We ran r2SCAN on MgRh₄Sn₆ [No. 121] and found that its elastic tensor component C11 is 203 GPa, its elastic tensor component C12 is 71.0 GPa, its elastic tensor component C13 is 75.7 GPa, its elastic tensor component C33 is 211 GPa, its elastic tensor component C44 is 60.0 GPa and its elastic tensor component C66 is 38.1 GPa.
When BaCrS₃ [No. 62] is calculated with r2SCAN, the elastic tensor component C44 is 23.8 GPa, the elastic tensor component C55 is 13.0 GPa and the elastic tensor component C66 is 0.9 GPa.